rVV10 predicts that SnGe3S2Se6 (Pm) has an average DOS within approximately ±0.4 eV of the Fermi level of 0.412 states/eV per atom and a Sn2SSe3–Ge2SSe3 mixing energy (Pmn21 endmembers as reference) of 17.36 meV per atom.
r2SCAN predicts that Al2InLi3S6 (I-4, #82) has a volumetric mass density of 2.544 g/cm³, an average distance from each atom to its closest neighbor of 2.323 Å, an a-axis lattice constant of 5.613 Å, a length of lattice vector c of 31.65 Å and an average of the 4 shortest interatomic distances from the S site of 2.386 Å.
r2SCAN gives GaTaW2 (P4/mmm, #123) (at the lattice parameters of TaV2Ga) an average DOS within approximately ±0.2 eV of the Fermi level of 0.625 states/eV per atom, an avg. Fermi velocity vF of 4.079 10⁵ m/s, an unscreened plasma energy averaged over polarisation directions of 4.970 eV, an in-plane Drude plasma frequency of 4.118 eV, an intraband plasma energy for polarisation parallel to the c axis of 6.338 eV and a ρ0λ averaged over transport directions of 10.21 10⁻¹⁶ Ω m².
r2SCAN predicts that GaNiZn (Pmmm, #47) has an E_form of -0.28 eV/atom.
PBEsol gives AgLiSe (Cmme, #67) a cell volume per atom of 21.1 Å³ per atom.
r2SCAN predicts that C2NbZr2 (C2/c, #15) has an average DOS within approximately ±0.2 eV of the Fermi level of 0.396 states/eV per atom.
PBEsol gives L12 InPt3 (ε_biax = +1.6% in the (111) plane, all other strains zero) an average DOS within approximately ±0.2 eV of the Fermi level of 0.775 states/eV per atom, an avg. Fermi velocity vF of 3.860 10⁵ m/s, an E_strain of 12.45 meV per atom and a mean in-plane stress σ∥ (positive = tensile) of 7.408 GPa.
LDA predicts that BaMg2AuAg (Fmm2) has a computed band gap Eg of 0.00 eV.